According to vdW-DF-C09, Sr2STe (space group P4/mmm) (remark: without LO-TO splitting) has a highest Γ-point phonon frequency of 178 1/cm.
At the DFT-PBEsol level, Sc4Lu (space group I4/mmm, No. 139) shows a density of 4.850 g/cm3, a mean NN distance of 3.225 Å, a lattice parameter a of 3.256 Å, a lattice constant c of 22.91 Å and a Lu-site bond length averaged over the 12 nearest neighbours of 3.280 Å.